Computed values

HSE06 predicts that the (110) surface of MgSc5Ni4 (P4/mmm) (6.7 Å film) (remark: doubtful) has a density of states within about 0.2 eV of the Fermi energy of 0.511 states/eV per atom.
BLYP predicts that ScIrCoGa (F-43m) has a density of states within about 0.2 eV of the Fermi energy of 0.275 states/eV per atom and a Fermi velocity averaged over the Fermi surface of 3.157 10⁵ m/s.
r²SCAN predicts that the NbVC(010) surface (C2/m) (film thickness 4.5 Å) has a density of states within about 0.2 eV of the Fermi energy of 0.670 states/eV per atom.
WC gives the HfTe<sub>4</sub>(110) surface (P4/mcc) (film thickness 18.4 Å) a density of states within about 0.2 eV of the Fermi energy of 0.242 states/eV per atom.
HSE06 predicts that La2Zn2In (P4/mbm) has a density of states within about 0.2 eV of the Fermi energy of 0.769 states/eV per atom.
r²SCAN predicts that the (110) surface of HfTi2C3 (I4/mmm) (13.3 Å film) has a density of states within about 0.2 eV of the Fermi energy of 0.137 states/eV per atom.
r2SCAN+SOC predicts that Ta2W4Mo (Cm) has a density of states within about 0.2 eV of the Fermi energy of 0.369 states/eV per atom.
BLYP predicts that the CaLa<sub>4</sub>Ag<sub>5</sub>(110) surface (P4/mmm) (film thickness 7.8 Å) has a density of states within about 0.2 eV of the Fermi energy of 1.141 states/eV per atom.